Calculated properties

When an interstitial lithium atom (Li_i) in cubic GaAs (charge +1, Td symmetry) is calculated with r²SCAN, the average Li–As bond length (4 bonds of the defect Li, 64-site supercell, single k-point) is 2.500 Å and the net integrated spin magnetization is 0 μ_B.